DFT results

* Sr2BiMnS5 (space group Cmc21): r2SCAN m_e* along c 1.4 m0, electron effective mass along a 1.9 m0, electron mass parallel to the b-axis 7.1 m0
* triclinic C13H19NO2 (space group No. 2): HSE06 theoretical smallest direct band-gap energy E_g,dir 4.37 eV, theoretical band gap with SOC 4.37 eV
* tetragonal Sc2Rh5P2 (space group No. 123): r2SCAN EFG tensor eigenvalue V_zz for P 4.00 ×10²¹ V/m², asymmetry parameter of the electric field gradient at P 0.00
* monoclinic Na3Ca2NbSe6 (space group No. 12): r2SCAN+rVV10 unsigned quadrupole coupling constant (QCC) of Nb 15.5 MHz, highest Nb NQR frequency 2.54 MHz